First-principles data

Calculations on the initial uptake of PCl3 with no inhibitor on Si(110), with one H on each top Si atom versus amorphous SiO2 with 4.1 OH per nm² (p_precursor = 10 Pa) with transition-state theory on HSE06-D3(BJ)//r²SCAN+rVV10 (no better than guessing on published processes) (remark: r2SCAN+rVV10 missed its lab check on sticking probabilities; first steps on ideal surfaces, not a film's selectivity; one patch of a glass that a learned potential made; the slab has a lower form; this approach missed its lab check on selectivity) yield a log10 of the uptake rate on H-terminated Si(110) over that on SiO2 (600 °C) of -4.2.